Calculated properties

In4GaN5 (Imm2) by PBEsol (remark: without LO-TO splitting) => highest phonon wavenumber at q = 0 (without LO–TO splitting) 617 cm^-1
Y8SbTe4Se3 (R-3m) by r2SCAN => unit-cell edge length a 8.487 Å, c-axis length 21.10 Å